First-principles data

Compound	Symmetry	Functional	Formation energy [eV per atom]
lead magnesium iron hydride PbMgFeH6	F-43m, No. 216	SevenNet-0 (machine-learned potential)	-0.06
gallium aluminum phosphide GaAlP2	Cm, No. 8	PBE	-0.53
Co5B2P	I4/mcm, No. 140	PBE	-0.36
VSiC2	R3m	PET-MAD-S 1.6 (machine-learned potential)	-0.08